Calculated properties

We ran r2SCAN on Zr₅Sn (P6̄2m, #189) and found that its Re εr at 633 nm wavelength is -4.0 and its imaginary relative permittivity (2nk) at 633 nm is 30.
We ran r2SCAN on Ag₂CuGeS₄ (I4̄, #82) and found that its Re εr at 633 nm wavelength is 4.2 and its imaginary relative permittivity (2nk) at 633 nm is 0.71.